Computed values

With harmonic transition-state theory on RPBE//rev-vdW-DF2, we obtain for the Cl-transfer step from adsorbed AlHCl to the Mo(110) surface, AlHCl* → AlH* + Cl* (remark: further bonds break past the saddle) a log10(kf/s⁻¹) at 200 °C of 4.9, a log10(kf/s⁻¹) at 300 °C of 6.1, a log10(kf/s⁻¹) at 400 °C of 7.0 and a log10 of the site-normalized backward rate constant in s⁻¹ at unit coverages, 300 °C of 8.9.
Calculations on the reaction Ru(Me-amd)2(CO)2* → Ru(Me-amd)(CO)2* + Me-amd* on Ru(0001) precovered with 5.0 H per nm² (1.59 nm² cell, Me-amd: N,N'-dimethylacetamidinate) with harmonic transition-state theory on optB88-vdW//rev-vdW-DF2 (remark: the same calculation in rev-vdW-DF2 missed its lab check on clean surfaces' barriers; the search may have missed a lower arrangement of the layer; DFT didn't follow the whole path; may be too fast, as any rise to the separated fragments isn't counted) yield a log10(kf/s⁻¹) at 200 °C of 11.8, a log10(kf/s⁻¹) at 300 °C of 12.1, a log10(kf/s⁻¹) at 400 °C of 12.4 and a common logarithm of the reaction probability per surface collision from the gas phase at 300 °C, layer blocking not included of 0.0.